Calculated properties

niobium ditelluride (R-3m) was studied in r2SCAN+rVV10, where its magnetic moment equals 0.00 μB per atom.
Within r2SCAN, K4ScPu3O8 (R-3m) is found to have a magnetic moment of 0.94 μB per atom.
Ta2CrRu5B2 (P4/mbm) was studied in r2SCAN, where its magnetic moment equals 0.17 μB per atom.
Within r2SCAN, Zr4FeRh3 (P4/mmm) is found to have a magnetic moment of 0.00 μB per atom.